r2SCAN run on diamond-cubic Ge in Fd-3m, C on Ge's site next to P on Ge's site, at the measured lattice, charge -1, atom: Ge with 1 C at 1.94 Å and 3 Ge at 2.45 to 2.51 Å, 1.9 Å from the defect finished: Bader charge of Ge (ground state) = 0.46 e, change in the Bader charge of Ge (from the perfect crystal) = 0.46 e